Calculated properties

compound, symmetry, method, result
AuInTe2, P-4m2, r2SCAN+rVV10, computed band gap 0.00 eV
AcSn3, I4/mmm, r2SCAN, energy of formation -0.48 eV per atom